monoclinic arsenic triselenide (C2/m), niobium substitutional on arsenic, Wyckoff position 4i, 6-fold coordinated by Se, average bond length 2.68 Å; r2SCAN+rVV10 with HSE06 band edges (remark: a charge may not be stable; this method missed its lab check on levels); E$_{ZPL}$ (hole capture, initial charge +1): 0.64 eV; reorganisation energy λ for hole capture by a centre of charge +1: 0.19 eV; mean phonon energy E$_{ph}$ for capture of a hole by the +1 charge state: 18 meV; lower bound on the HR factor for hole capture at charge +1: 10.8; classical barrier ΔE$_b$ for non-radiative hole capture in the +1 charge state: 0.26 eV; photoluminescence linewidth at room temperature for recombination of a valence-band hole with the defect in charge state +1: 0.24 eV